Compound  Symmetry  Method  Result
B₄ReU  #10  r²SCAN  enthalpy of formation -0.5 eV per atom
Zn8P2SeS3Br2  P-4  HSE06  calculated band gap in the presence of spin-orbit coupling 2.73 eV; density ρ 4.31 g/cc; signed distance to the hull of all other phases (positive above) 18 meV atom⁻¹
Ba₁₆O₄₀OsTiW₆  #8  r²SCAN  enthalpy of formation -2.9 eV per atom
BaMn₄O₈  #87  r²SCAN  highest magnetic moment on any atom 2.93 μB; volume magnetization μ0M 0.00 T; unsigned degree of spin polarisation at EF 0.00 %; energy by which FM order is favored over the best competing order -6 meV per magnetic atom